Calculated properties

| crystal | symmetry | functional | result |
|---|---|---|---|
| monoclinic La2PtSi2 | C2/m | Eliashberg theory (on r2SCAN's linear response, with PBEsol's spin-orbit correction) | electron–phonon coupling constant times mean square phonon energy (r2SCAN, including any spin–orbit correction) 110 meV²; Allen-Dynes logarithmic average frequency ωln (r2SCAN, any SOC correction included) 12.6 meV |
| MnP-type NiSi | Pnma | DFT (r2SCAN) | electron–phonon coupling constant times mean square phonon energy (r2SCAN, including any spin–orbit correction) 196 meV²; Allen-Dynes logarithmic average frequency ωln (r2SCAN, any SOC correction included) 24.2 meV |
| orthorhombic ZrTaOs | Imma | Eliashberg theory (on r2SCAN's linear response, with PBEsol's spin-orbit correction) | electron–phonon coupling constant times mean square phonon energy (r2SCAN, including any spin–orbit correction) 132 meV²; Allen-Dynes logarithmic average frequency ωln (r2SCAN, any SOC correction included) 15.8 meV |
| Zr2As3Se | P4mm | DFT (r2SCAN) | electron–phonon coupling constant times mean square phonon energy (r2SCAN, including any spin–orbit correction) 128 meV²; Allen-Dynes logarithmic average frequency ωln (r2SCAN, any SOC correction included) 17.8 meV |
| AlB2-type TiB2 | P6/mmm | DFT (r2SCAN) | electron–phonon coupling constant times mean square phonon energy (r2SCAN, including any spin–orbit correction) 490 meV²; logarithmic average phonon frequency ω_log 51.7 meV |
| cubic Ti2C | - | DFT (r2SCAN) | electron–phonon coupling constant times mean square phonon energy (r2SCAN, including any spin–orbit correction) 312 meV²; logarithmic average phonon frequency ω_log 32.2 meV |
| CaZr2Pd9 | P4/mmm | DFT (r2SCAN) | electron–phonon coupling constant times mean square phonon energy (r2SCAN, including any spin–orbit correction) 39 meV²; Allen-Dynes logarithmic average frequency ωln (r2SCAN, any SOC correction included) 16.4 meV |
| trigonal V2C | P-3m1 | DFT (r2SCAN) | electron–phonon coupling constant times mean square phonon energy (r2SCAN, including any spin–orbit correction) 252 meV²; logarithmic average phonon frequency ω_log 25.8 meV |
| La4P3Se | Cmmm | DFT (r2SCAN) | electron–phonon coupling constant times mean square phonon energy (r2SCAN, including any spin–orbit correction) 90 meV²; Allen-Dynes logarithmic average frequency ωln (r2SCAN, any SOC correction included) 18.8 meV |
| tetragonal SmAgIn2 | I4/mmm | DFT (r2SCAN) | electron–phonon coupling constant times mean square phonon energy (r2SCAN, including any spin–orbit correction) 40 meV²; logarithmic average phonon frequency ω_log 8.8 meV |
| orthorhombic LaNi2Al3 | Cmcm | DFT (r2SCAN) | electron–phonon coupling constant times mean square phonon energy (r2SCAN, including any spin–orbit correction) 123 meV²; Allen-Dynes logarithmic average frequency ωln (r2SCAN, any SOC correction included) 17.7 meV; μ₀H_c(0 K) 0 mT |
| rhombohedral Sr2N | R-3m | DFT (r2SCAN) | electron–phonon coupling constant times mean square phonon energy (r2SCAN, including any spin–orbit correction) 61 meV²; Allen-Dynes logarithmic average frequency ωln (r2SCAN, any SOC correction included) 20.5 meV |
| tetragonal NbZn2Al | P4/mmm | DFT (r2SCAN) | electron–phonon coupling constant times mean square phonon energy (r2SCAN, including any spin–orbit correction) 99 meV²; logarithmic average phonon frequency ω_log 24.1 meV |
| hexagonal Ba2RhCu | P63/mmc | DFT (r2SCAN) | electron–phonon coupling constant times mean square phonon energy (r2SCAN, including any spin–orbit correction) 11 meV²; Allen-Dynes logarithmic average frequency ωln (r2SCAN, any SOC correction included) 8.3 meV |
| orthorhombic Ti2Zn3Al3 | Pmmm | DFT (r2SCAN) | electron–phonon coupling constant times mean square phonon energy (r2SCAN, including any spin–orbit correction) 147 meV²; Allen-Dynes logarithmic average frequency ωln (r2SCAN, any SOC correction included) 26.1 meV |
| rhombohedral V5Ga2C3 | R-3m | DFT (r2SCAN) | electron–phonon coupling constant times mean square phonon energy (r2SCAN, including any spin–orbit correction) 669 meV²; logarithmic average phonon frequency ω_log 37.2 meV |
| 413 MAX phase AlTi4N3 | - | DFT (r2SCAN) | electron–phonon coupling constant times mean square phonon energy (r2SCAN, including any spin–orbit correction) 240 meV²; Allen-Dynes logarithmic average frequency ωln (r2SCAN, any SOC correction included) 36.3 meV |
| rhombohedral Ni3S2 | - | DFT (r2SCAN) | electron–phonon coupling constant times mean square phonon energy (r2SCAN, including any spin–orbit correction) 154 meV²; Allen-Dynes logarithmic average frequency ωln (r2SCAN, any SOC correction included) 25.8 meV |
| rhombohedral CdSn2As2 | R-3m | Eliashberg theory (on r2SCAN's linear response, with PBEsol's spin-orbit correction) | electron–phonon coupling constant times mean square phonon energy (r2SCAN, including any spin–orbit correction) 82 meV²; Allen-Dynes logarithmic average frequency ωln (r2SCAN, any SOC correction included) 10.6 meV |
| rhombohedral Sn4As3 | R-3m | Eliashberg theory (on r2SCAN's linear response, with PBEsol's spin-orbit correction) | electron–phonon coupling constant times mean square phonon energy (r2SCAN, including any spin–orbit correction) 93 meV²; Allen-Dynes logarithmic average frequency ωln (r2SCAN, any SOC correction included) 11.4 meV |
| hexagonal HfVB4 | P6/mmm | Eliashberg theory (on r2SCAN's linear response, with PBEsol's spin-orbit correction) | electron–phonon coupling constant times mean square phonon energy (r2SCAN, including any spin–orbit correction) 974 meV²; Allen-Dynes logarithmic average frequency ωln (r2SCAN, any SOC correction included) 39.8 meV |
| tetragonal Hf2SiAs3 | P-4m2 | Eliashberg theory (on r2SCAN's linear response, with PBEsol's spin-orbit correction) | electron–phonon coupling constant times mean square phonon energy (r2SCAN, including any spin–orbit correction) 161 meV²; logarithmic average phonon frequency ω_log 15.3 meV |
| Lu4HfN4 | I4/m | Eliashberg theory (on r2SCAN's linear response, with PBEsol's spin-orbit correction) | electron–phonon coupling constant times mean square phonon energy (r2SCAN, including any spin–orbit correction) 545 meV²; logarithmic average phonon frequency ω_log 27.3 meV |
| hexagonal ErNi6Si4 | P-6m2 | DFT (r2SCAN) | electron–phonon coupling constant times mean square phonon energy (r2SCAN, including any spin–orbit correction) 245 meV²; Allen-Dynes logarithmic average frequency ωln (r2SCAN, any SOC correction included) 22.4 meV |
| trigonal Sc2MgZn3 | P-3m1 | DFT (r2SCAN) | electron–phonon coupling constant times mean square phonon energy (r2SCAN, including any spin–orbit correction) 129 meV²; Allen-Dynes logarithmic average frequency ωln (r2SCAN, any SOC correction included) 15.6 meV |
| orthorhombic Sc4P3Se | Cmmm | DFT (r2SCAN) | electron–phonon coupling constant times mean square phonon energy (r2SCAN, including any spin–orbit correction) 163 meV²; Allen-Dynes logarithmic average frequency ωln (r2SCAN, any SOC correction included) 27.5 meV |
| monoclinic Sc4Te4Se | C2/m | Eliashberg theory (on r2SCAN's linear response, with PBEsol's spin-orbit correction) | electron–phonon coupling constant times mean square phonon energy (r2SCAN, including any spin–orbit correction) 110 meV²; Allen-Dynes logarithmic average frequency ωln (r2SCAN, any SOC correction included) 14.5 meV |
| hexagonal ZrP | - | DFT (r2SCAN) | electron–phonon coupling constant times mean square phonon energy (r2SCAN, including any spin–orbit correction) 178 meV²; logarithmic average phonon frequency ω_log 21.2 meV |
| tetragonal Cu3GeSe4 | I-42m | DFT (r2SCAN) | electron–phonon coupling constant times mean square phonon energy (r2SCAN, including any spin–orbit correction) 73 meV²; Allen-Dynes logarithmic average frequency ωln (r2SCAN, any SOC correction included) 12.0 meV |
| PdPtSi2 | P21/m | Eliashberg theory (on r2SCAN's linear response, with PBEsol's spin-orbit correction) | electron–phonon coupling constant times mean square phonon energy (r2SCAN, including any spin–orbit correction) 164 meV²; Allen-Dynes logarithmic average frequency ωln (r2SCAN, any SOC correction included) 15.3 meV |
| cubic Ni2Zn3Ge | Fd-3m | DFT (r2SCAN) | electron–phonon coupling constant times mean square phonon energy (r2SCAN, including any spin–orbit correction) 101 meV²; logarithmic average phonon frequency ω_log 14.4 meV |
| tetragonal TiZnAl2 | P4/mmm | DFT (r2SCAN) | electron–phonon coupling constant times mean square phonon energy (r2SCAN, including any spin–orbit correction) 156 meV²; logarithmic average phonon frequency ω_log 29.2 meV |